Computed values

compound  symmetry  case  functional  remark  result
amorphous Ta2O5 film surface with an areal OH density of 4.7/nm²  -  reaction C5H7O2* + H2 → Hacac + H* at a full inhibitor layer of acetylacetone (enol) (bound by Hacac + OH* → C5H7O2* + H2O; 3.1 per nm²), 1.27 nm² cell, gas at 10 Pa  transition-state theory on optB88-vdW//r²SCAN+rVV10  r2SCAN+rVV10 missed its lab check on layers' densities and losses; one patch of a glass that a learned potential made; the slab has a lower form  Arrhenius activation energy of the surface reaction starting from the adsorbed state at 250 °C 1.26 eV; log10(k/s⁻¹) from the adsorbed state at 250 °C -1.8; Arrhenius desorption energy E_des of the gaseous product, T = 250 °C 1.10 eV; base-10 logarithm of the product desorption rate constant in s⁻¹ at 250 °C 8.5; log10 γ (γ = reaction probability per collision) at 250 °C -18.8
gas-phase dissociation Zr(OiPr)3⁻ → Zr(OiPr)2⁻ + OiPr  -  -  ωB97M-V//ωB97X-D3(BJ)  not checked against measurements  ΔE_diss(0 K) 4.82 eV
monoclinic molybdenum arsenide MoAs2  C2/m  r2SCAN structure, axes b < c < a  LAK  -  mean Fermi velocity vF 4.33 ×10⁵ m/s
orthorhombic Hf0.5Zr0.5O2 between TiN(111) electrodes with 5.6 more O per nm²  -  O atom (bonded to 1 Al at 2.14 Å, 2 Ti at 2.19 to 2.42 Å and 2 Hf at 2.20 to 2.32 Å; bonded to the added Al; 1.4 Å outside the electrode's outer plane that the polarization points towards) at Al on Ti's site (in the electrode's outer plane that the polarization points towards) in a stack  DFT (r2SCAN)  one small model of the interface; the oxide has a head-to-head domain wall  ground-state Bader charge of O -1.50 e